DFT results

Task: estimate the PBEsol+DMFT result for anti-CdI2-type Ti2O ([0001], [1-100] shear strain component = +6.75%).
Answer: calculated band gap 0.00 eV

Task: estimate the GGA-PBEsol result for MoLi3O3Br3 (R3).
Answer: calculated band gap 1.79 eV

Q: What does HISS give for HfTi2Fe3Co3Ga3 (Imm2)?
A: The calculated band gap is 1.45 eV.

Q: What does HSE give for Ga2CoS4 (P-3m1)?
A: The calculated band gap is 0.00 eV.